Simulation summary

Formula, Symmetry, Functional, Calculated fundamental gap at the DD-RSH-CAM level [eV]
Mg3S2Se, Cc, DD-RSH-CAM, 5.08
strontium bismuth iodide Sr8Bi5I, I-4, DD-RSH-CAM, 1.29